Relaxed structures from a DFT study of B on Ga's site at the Sb core of the 90° Shockley partial in GaSb (F-43m)

They can include metastable forms and reference structures, such as a clean host or a free molecule. Learned potentials proposed many of the starting structures, and made any amorphous part.

The defect in the dipole's cell (BGa287Sb288), relaxed in r2SCAN:
576
Lattice="21.2393 -21.3152 0.0118 23.7565 21.3152 -0.032 0 0 17.3492" pbc="T T T"
Sb 22.111 -18.212 0.009
Ga 24.587 -17.31 0.009
Sb 24.479 -14.651 0.003
Sb 11.874 -11.132 0.008
Sb 19.427 -11.116 0.002
Ga 21.937 -10.223 -0.001
Sb 21.984 -7.559 0.002
Ga 24.492 -6.66 -0.002
Ga 31.939 -6.697 -0.001
Ga 9.313 -6.629 0.009
Sb 32.058 -4.059 -0.011
Sb 9.221 -3.959 0.013
Sb 24.621 -4 0.003
Ga 34.565 -3.241 0.039
Ga 4.157 -3.104 0.013
Ga 19.662 -3.122 -0.002
Ga 27.131 -3.095 -0.006
Sb 20.012 -0.471 -0.001
Sb 27.414 -0.442 -0.008
Ga 1.255 0.447 0.035
Sb 22.849 3.1 -0.005
Sb 30.384 3.096 0
Sb 15.519 3.228 -0.005
Ga 32.984 3.92 0.041
Ga 17.998 4.045 -0.004
Ga 25.373 4.005 -0.003
Sb 33.058 6.608 0.016
Sb 18.071 6.679 -0.003
Sb 25.499 6.665 -0.006
Ga 35.604 7.476 -0.019
Ga 20.555 7.56 -0.009
Ga 28.02 7.551 -0.001
Sb 20.58 10.208 -0.009
Sb 28.063 10.216 -0.009
Ga 15.618 11.034 0.009
Ga 23.07 11.102 -0.017
Ga 30.582 11.098 0.001
Sb 15.594 13.664 0.037
Sb 23.032 13.757 -0.022
Sb 30.56 13.77 -0.014
Ga 25.523 14.651 -0.022
Sb 25.417 17.31 -0.025
Sb 3.792 -0.445 0.097
Ga 8.601 0.433 0.074
Sb 34.939 -0.644 0.267
Ga 14.952 0.666 0.334
Ga 12.661 0.659 1.336
Sb 13.235 -3.871 2.001
Ga 38.022 -3.202 2.05
Sb 37.571 -0.609 1.96
Sb 11.872 3.151 2.022
Sb 28.183 -14.615 2.148
Sb 30.63 -11.089 2.138
Ga 13.178 -6.566 2.089
Sb 28.344 -4.013 2.146
Ga 15.864 -3.057 2.141
Ga 30.85 -3.144 2.147
Sb 31.071 -0.487 2.107
Ga 42.522 0.454 2.126
Ga 36.907 3.78 2.123
Ga 7.028 4.059 2.118
Ga 14.287 4.143 2.127
Sb 36.873 6.51 2.133
Ga 9.415 7.596 2.095
Ga 19.326 11.108 2.143
Sb 19.279 13.764 2.124
Ga 21.764 14.634 2.139
Sb 21.609 17.284 2.099
Ga 24.09 18.186 2.118
Sb 23.787 20.849 2.147
Sb 18.35 -18.215 2.156
Ga 20.842 -17.31 2.169
Sb 20.731 -14.654 2.168
Ga 15.633 -13.83 2.167
Ga 23.225 -13.763 2.166
Sb 15.643 -11.134 2.161
Sb 23.195 -11.105 2.164
Ga 33.134 -10.275 2.151
Ga 10.624 -10.184 2.181
Ga 18.164 -10.228 2.173
Ga 25.686 -10.202 2.166
Sb 18.212 -7.551 2.181
Sb 33.13 -7.65 2.152
Sb 10.64 -7.48 2.172
Sb 25.724 -7.549 2.164
Ga 35.602 -6.778 2.227
Ga 20.74 -6.671 2.174
Ga 28.222 -6.666 2.153
Sb 5.461 -3.967 2.19
Sb 20.872 -4.005 2.184
Ga 23.4 -3.101 2.172
Ga 7.973 -3.027 2.225
Sb 16.412 -0.437 2.241
Sb 23.682 -0.444 2.185
Ga 18.906 0.434 2.203
Ga 5.092 0.459 2.249
Ga 26.208 0.469 2.159
Sb 34.259 2.953 2.21
Sb 4.59 3.103 2.168
Sb 19.149 3.091 2.168
Sb 26.604 3.112 2.171
Ga 21.644 3.994 2.17
Ga 29.168 3.989 2.185
Sb 21.765 6.653 2.162
Sb 29.277 6.659 2.172
Sb 14.349 6.756 2.161
Ga 31.825 7.511 2.197
Ga 16.851 7.55 2.165
Ga 24.264 7.557 2.163
Sb 16.859 10.183 2.172
Sb 24.309 10.218 2.158
Sb 31.862 10.205 2.171
Ga 26.813 11.115 2.159
Sb 26.792 13.78 2.153
Ga 29.302 14.681 2.158
Sb 35.586 -4.15 2.278
Ga 33.601 0.328 2.35
Sb 7.68 -0.36 2.411
Sb 12.671 -0.383 3.868
Ga 12.08 -2.984 4.223
Ga 38.748 0.424 4.155
Ga 10.67 4.106 4.222
Sb 22.105 -18.208 4.341
Ga 24.585 -17.309 4.344
Sb 16.959 -14.667 4.333
Sb 24.467 -14.657 4.337
Ga 19.466 -13.773 4.337
Ga 26.948 -13.766 4.332
Sb 11.883 -11.135 4.34
Sb 19.442 -11.109 4.336
Sb 26.904 -11.118 4.33
Ga 14.391 -10.182 4.32
Ga 21.95 -10.221 4.335
Ga 29.389 -10.247 4.314
Sb 21.996 -7.56 4.335
Sb 29.391 -7.614 4.323
Sb 14.415 -7.483 4.297
Ga 31.893 -6.835 4.318
Ga 24.5 -6.657 4.332
Ga 16.96 -6.624 4.348
Sb 31.906 -4.22 4.31
Sb 39.21 -4.059 4.281
Sb 24.636 -4 4.329
Ga 4.106 -3.117 4.337
Ga 27.147 -3.107 4.316
Sb 3.758 -0.454 4.347
Sb 27.402 -0.452 4.321
Sb 41.303 -0.475 4.261
Ga 29.906 0.424 4.27
Ga 1.247 0.455 4.326
Sb 15.434 3.1 4.274
Sb 22.856 3.104 4.343
Sb 30.43 3.053 4.347
Sb 38.31 3.061 4.297
Sb 8.197 3.227 4.322
Ga 17.924 3.972 4.328
Ga 25.379 4.01 4.339
Ga 40.819 3.985 4.295
Sb 18.039 6.627 4.33
Sb 10.65 6.738 4.251
Sb 25.509 6.675 4.332
Ga 20.523 7.54 4.322
Ga 35.627 7.47 4.312
Ga 13.128 7.6 4.33
Ga 28.031 7.572 4.333
Sb 13.12 10.224 4.331
Sb 20.556 10.198 4.311
Sb 28.086 10.244 4.327
Ga 15.623 11.039 4.341
Ga 23.047 11.094 4.32
Ga 30.611 11.148 4.328
Sb 23.011 13.752 4.311
Sb 30.622 13.836 4.321
Ga 18.06 14.613 4.315
Ga 25.502 14.645 4.313
Sb 25.369 17.302 4.296
Ga 20.413 18.186 4.291
Ga 9.395 -6.513 4.351
Sb 17.055 -3.948 4.362
Sb 9.416 -3.798 4.356
Ga 19.631 -3.099 4.353
Sb 19.975 -0.448 4.436
Ga 15.155 0.424 4.391
Ga 22.515 0.451 4.39
Ga 33.065 3.854 4.404
Sb 33.088 6.563 4.372
Sb 15.608 13.666 4.359
Ga 34.329 -3.286 4.461
Ga 8.791 0.66 4.679
Sb 33.846 -0.689 4.9
Ga 11.073 0.647 5.688
Sb 31.238 -0.653 6.275
Sb 37.73 -0.499 6.389
Ga 42.522 0.45 6.439
Sb 11.82 3.14 6.37
Ga 9.421 7.579 6.44
Sb 18.344 -18.215 6.509
Ga 20.84 -17.317 6.514
Sb 20.727 -14.657 6.513
Sb 28.177 -14.609 6.518
Ga 15.693 -13.765 6.503
Ga 23.223 -13.771 6.511
Sb 15.672 -11.089 6.489
Sb 23.188 -11.111 6.508
Sb 30.63 -11.098 6.482
Ga 10.63 -10.193 6.512
Ga 18.191 -10.209 6.504
Ga 25.679 -10.215 6.499
Ga 33.12 -10.244 6.512
Sb 25.711 -7.563 6.503
Sb 33.118 -7.618 6.516
Sb 10.641 -7.49 6.514
Sb 18.237 -7.543 6.5
Ga 35.613 -6.804 6.539
Ga 20.762 -6.665 6.505
Ga 28.208 -6.697 6.497
Ga 13.175 -6.57 6.487
Sb 28.29 -4.051 6.499
Sb 5.416 -3.994 6.502
Sb 20.903 -4.005 6.504
Sb 13.224 -3.873 6.476
Ga 30.786 -3.251 6.469
Ga 37.981 -3.166 6.473
Ga 7.923 -3.053 6.5
Ga 23.437 -3.105 6.508
Sb 23.771 -0.454 6.526
Ga 26.288 0.466 6.518
Sb 4.579 3.116 6.507
Sb 19.119 3.083 6.505
Sb 26.621 3.116 6.503
Ga 14.304 4.007 6.46
Ga 21.624 3.992 6.5
Ga 29.177 3.993 6.49
Ga 37.034 3.954 6.506
Ga 7.031 4.069 6.516
Sb 36.944 6.628 6.489
Sb 14.327 6.658 6.481
Sb 21.749 6.659 6.497
Sb 29.282 6.662 6.497
Ga 16.819 7.516 6.494
Ga 31.825 7.529 6.51
Ga 24.253 7.552 6.494
Sb 16.849 10.156 6.501
Sb 24.297 10.214 6.49
Sb 31.862 10.215 6.495
Ga 19.327 11.068 6.486
Ga 26.802 11.107 6.489
Sb 19.3 13.716 6.475
Sb 26.773 13.77 6.483
Ga 21.769 14.638 6.481
Ga 29.281 14.661 6.479
Sb 21.657 17.294 6.471
Ga 24.128 18.2 6.478
Sb 23.824 20.865 6.474
Sb 35.586 -4.179 6.577
Ga 15.818 -3.019 6.553
Sb 7.34 -0.432 6.607
Ga 18.671 0.44 6.593
Ga 4.859 0.454 6.552
Sb 34.512 3.031 6.581
Sb 16.07 -0.356 6.739
Ga 35.272 0.449 6.804
Sb 11.068 -0.415 8.199
Ga 11.723 -3.013 8.546
Sb 14.451 -7.528 8.635
Sb 27.6 -0.454 8.619
Sb 41.389 -0.481 8.63
Ga 30.21 0.44 8.602
Ga 38.886 0.386 8.584
Sb 30.481 3.094 8.634
Ga 10.684 4.088 8.556
Sb 10.64 6.718 8.608
Ga 13.127 7.565 8.647
Ga 18.065 14.585 8.642
Ga 20.409 18.171 8.647
Sb 22.101 -18.211 8.691
Ga 24.579 -17.311 8.688
Sb 16.958 -14.661 8.682
Sb 24.475 -14.652 8.682
Ga 19.465 -13.765 8.685
Ga 26.943 -13.715 8.675
Sb 11.887 -11.121 8.689
Sb 19.441 -11.098 8.681
Sb 26.917 -11.072 8.672
Ga 14.406 -10.211 8.664
Ga 21.95 -10.211 8.679
Ga 29.411 -10.201 8.652
Sb 29.439 -7.556 8.668
Sb 21.998 -7.548 8.681
Ga 16.989 -6.657 8.673
Ga 24.509 -6.653 8.679
Ga 31.934 -6.694 8.685
Ga 9.313 -6.63 8.681
Sb 39.211 -4.093 8.664
Sb 9.218 -3.96 8.684
Sb 17.119 -3.992 8.668
Sb 24.652 -3.991 8.685
Sb 31.994 -4.048 8.684
Ga 4.137 -3.104 8.692
Ga 19.673 -3.116 8.677
Ga 27.174 -3.095 8.684
Sb 20.026 -0.466 8.68
Ga 1.247 0.449 8.712
Ga 8.599 0.432 8.748
Ga 22.546 0.449 8.673
Sb 38.328 3.023 8.676
Sb 8.26 3.112 8.655
Sb 22.852 3.103 8.666
Sb 15.515 3.229 8.671
Ga 33.085 3.904 8.701
Ga 25.376 4.006 8.663
Ga 40.819 3.988 8.664
Ga 17.993 4.05 8.67
Sb 33.097 6.6 8.668
Sb 18.067 6.684 8.668
Sb 25.499 6.667 8.662
Ga 28.02 7.55 8.66
Ga 35.635 7.49 8.667
Ga 20.546 7.576 8.667
Sb 13.12 10.196 8.656
Sb 20.569 10.228 8.669
Sb 28.063 10.217 8.657
Ga 15.62 11.024 8.669
Ga 23.06 11.112 8.66
Ga 30.581 11.103 8.66
Sb 15.605 13.652 8.687
Sb 23.023 13.767 8.656
Sb 30.558 13.774 8.652
Ga 25.515 14.659 8.656
Sb 25.389 17.317 8.661
Ga 34.501 -3.269 8.796
Sb 3.784 -0.444 8.773
Ga 14.946 0.668 9.01
Sb 35.002 -0.684 9.205
Ga 12.657 0.659 10.012
Sb 37.603 -0.681 10.638
Sb 13.234 -3.869 10.674
Sb 11.869 3.151 10.697
Sb 28.182 -14.614 10.826
Ga 23.227 -13.76 10.849
Sb 15.648 -11.129 10.843
Sb 23.2 -11.101 10.845
Sb 30.626 -11.086 10.82
Ga 33.122 -10.26 10.837
Ga 25.692 -10.195 10.847
Sb 33.118 -7.632 10.849
Sb 10.641 -7.477 10.846
Sb 25.738 -7.54 10.847
Ga 28.238 -6.651 10.842
Ga 13.179 -6.563 10.765
Ga 15.864 -3.056 10.814
Ga 23.424 -3.096 10.849
Sb 23.766 -0.444 10.839
Ga 42.519 0.449 10.818
Ga 26.335 0.453 10.802
Sb 4.59 3.103 10.843
Sb 19.148 3.096 10.839
Sb 26.629 3.109 10.82
Ga 21.643 3.998 10.837
Ga 29.191 3.974 10.817
Ga 7.027 4.061 10.794
Ga 14.284 4.142 10.803
Sb 36.884 6.516 10.834
Sb 21.763 6.657 10.831
Sb 29.287 6.651 10.819
Sb 14.349 6.755 10.838
Ga 16.85 7.549 10.838
Ga 31.827 7.527 10.834
Ga 9.413 7.598 10.774
Ga 24.263 7.558 10.831
Sb 16.859 10.18 10.841
Sb 24.308 10.219 10.827
Sb 31.862 10.216 10.825
Ga 19.326 11.107 10.842
Ga 26.813 11.114 10.827
Sb 19.28 13.761 10.846
Sb 26.791 13.779 10.824
Ga 21.763 14.635 10.826
Ga 29.301 14.679 10.829
Sb 21.605 17.284 10.848
Ga 24.086 18.187 10.833
Sb 23.784 20.85 10.829
Sb 18.351 -18.22 10.864
Ga 20.843 -17.309 10.862
Sb 20.732 -14.653 10.853
Ga 15.64 -13.825 10.854
Ga 10.627 -10.179 10.857
Ga 18.169 -10.224 10.852
Sb 18.219 -7.546 10.859
Ga 35.619 -6.863 10.891
Ga 20.749 -6.665 10.851
Sb 5.459 -3.968 10.86
Sb 20.89 -3.998 10.86
Sb 28.376 -3.997 10.856
Ga 38.017 -3.284 10.894
Ga 30.89 -3.128 10.888
Ga 7.971 -3.028 10.896
Sb 31.21 -0.48 10.872
Sb 16.41 -0.435 10.913
Ga 18.902 0.438 10.873
Ga 5.091 0.459 10.923
Sb 34.267 3.016 10.925
Ga 36.919 3.785 10.86
Sb 35.601 -4.258 10.954
Sb 7.679 -0.361 11.084
Ga 33.695 0.41 11.215
Sb 12.67 -0.383 12.542
Ga 12.079 -2.984 12.896
Sb 41.282 -0.483 12.949
Sb 15.436 3.098 12.947
Ga 10.67 4.106 12.897
Sb 10.651 6.737 12.926
Sb 22.119 -18.206 13.022
Ga 24.596 -17.3 13.023
Sb 16.927 -14.72 13.017
Sb 24.479 -14.646 13.015
Ga 19.438 -13.8 13.019
Ga 26.96 -13.745 13.01
Sb 11.881 -11.131 13.02
Sb 19.431 -11.129 13.014
Sb 26.928 -11.091 13.01
Ga 14.388 -10.183 13
Ga 21.941 -10.229 13.013
Ga 29.413 -10.198 12.996
Sb 21.998 -7.564 13.013
Sb 29.443 -7.554 13.01
Sb 14.414 -7.483 12.973
Ga 24.504 -6.653 13.011
Ga 31.938 -6.702 13.02
Ga 16.959 -6.624 13.023
Ga 9.394 -6.512 13.023
Sb 24.649 -3.994 13.013
Sb 17.055 -3.947 13.033
Sb 9.417 -3.797 13.026
Ga 4.122 -3.118 13.016
Ga 19.63 -3.097 13.02
Ga 27.165 -3.092 13.017
Sb 3.763 -0.457 13.023
Sb 27.476 -0.441 13.011
Ga 38.658 0.225 13.007
Ga 22.537 0.448 13.028
Ga 1.251 0.454 13.004
Ga 30.002 0.463 13.022
Sb 38.245 2.911 13.034
Sb 22.865 3.102 13.002
Sb 30.406 3.104 13.016
Sb 8.199 3.226 12.996
Ga 40.752 3.916 12.998
Ga 17.925 3.975 13.002
Ga 25.391 4.004 12.994
Sb 18.039 6.63 13.006
Sb 33.062 6.638 13.026
Sb 25.514 6.67 12.993
Ga 20.527 7.529 12.999
Ga 35.617 7.477 12.997
Ga 13.127 7.6 13.006
Ga 28.037 7.562 12.99
Sb 13.122 10.224 13.005
Sb 20.564 10.184 12.994
Sb 28.089 10.236 12.99
Ga 15.631 11.013 13.02
Ga 23.053 11.087 12.996
Ga 30.612 11.143 12.995
Sb 15.62 13.631 13.042
Sb 23.017 13.744 12.99
Sb 30.624 13.833 12.991
Ga 18.046 14.635 13.033
Ga 25.508 14.638 12.99
Sb 25.391 17.296 12.982
Ga 20.354 18.184 13.033
Sb 32.054 -4.065 13.06
Ga 34.54 -3.2 13.138
Sb 19.989 -0.446 13.092
Ga 15.154 0.424 13.064
Ga 32.991 3.965 13.065
Sb 39.114 -4.031 13.229
Sb 35.04 -0.623 13.262
Ga 8.792 0.659 13.353
Ga 11.074 0.646 14.363
Sb 11.822 3.138 15.044
Sb 13.222 -3.872 15.149
Ga 42.524 0.429 15.113
Ga 14.306 4.003 15.134
Ga 9.432 7.596 15.113
Sb 21.679 17.282 15.149
Sb 18.349 -18.235 15.183
Ga 20.84 -17.319 15.188
Sb 20.726 -14.661 15.187
Sb 28.188 -14.599 15.192
Ga 15.627 -13.835 15.177
Ga 23.223 -13.766 15.185
Sb 15.642 -11.139 15.162
Sb 23.195 -11.105 15.182
Sb 30.651 -11.076 15.155
Ga 10.624 -10.187 15.188
Ga 18.163 -10.24 15.177
Ga 25.688 -10.196 15.173
Ga 33.141 -10.208 15.18
Sb 18.221 -7.566 15.173
Sb 33.161 -7.573 15.186
Sb 10.638 -7.486 15.189
Sb 25.731 -7.54 15.18
Ga 35.667 -6.77 15.216
Ga 20.746 -6.678 15.176
Ga 13.172 -6.568 15.161
Ga 28.231 -6.647 15.176
Sb 35.859 -4.143 15.237
Sb 5.433 -4.001 15.177
Sb 20.886 -4.015 15.173
Sb 28.356 -3.993 15.188
B 38.019 -3.3 15.163
Ga 7.934 -3.054 15.175
Ga 23.416 -3.108 15.175
Ga 30.86 -3.111 15.197
Ga 15.817 -3.019 15.225
Sb 37.657 -0.984 15.166
Sb 23.746 -0.456 15.182
Sb 31.202 -0.468 15.195
Ga 4.865 0.457 15.226
Ga 26.253 0.472 15.164
Sb 34.23 2.988 15.228
Sb 4.591 3.121 15.181
Sb 19.125 3.083 15.176
Sb 26.604 3.119 15.175
Ga 36.862 3.794 15.177
Ga 21.635 3.982 15.168
Ga 29.151 4.012 15.178
Ga 7.041 4.077 15.19
Sb 36.866 6.518 15.164
Sb 21.759 6.646 15.169
Sb 14.33 6.653 15.153
Sb 29.27 6.676 15.173
Ga 16.822 7.515 15.176
Ga 24.264 7.542 15.165
Ga 31.809 7.547 15.194
Sb 16.85 10.154 15.19
Sb 24.306 10.204 15.163
Sb 31.854 10.228 15.175
Ga 19.333 11.051 15.166
Ga 26.811 11.094 15.161
Sb 19.302 13.695 15.159
Sb 26.782 13.758 15.156
Ga 21.769 14.628 15.159
Ga 29.288 14.652 15.155
Ga 24.145 18.199 15.155
Sb 23.829 20.861 15.152
Sb 7.343 -0.434 15.282
Ga 18.677 0.44 15.254
Sb 16.074 -0.356 15.408
Ga 33.772 0.331 15.354
Sb 11.071 -0.415 16.875
Sb 39.106 -4.044 17.094
Ga 11.726 -3.013 17.222
Ga 38.846 0.278 17.204
Ga 10.686 4.088 17.229
Sb 16.932 -14.696 17.346
Ga 26.947 -13.713 17.346
Sb 26.922 -11.07 17.343
Ga 14.394 -10.223 17.332
Ga 29.416 -10.198 17.322
Sb 29.444 -7.554 17.336
Sb 14.444 -7.537 17.307
Ga 16.981 -6.664 17.344
Sb 17.11 -3.998 17.34
Sb 41.379 -0.491 17.296
Ga 22.525 0.45 17.335
Ga 29.93 0.462 17.293
Sb 38.28 2.928 17.291
Sb 8.263 3.113 17.329
Ga 40.768 3.947 17.308
Sb 10.643 6.719 17.279
Ga 13.13 7.562 17.315
Sb 13.126 10.192 17.319
Ga 18.037 14.622 17.284
Ga 20.348 18.165 17.262
Ga 19.442 -13.785 17.352
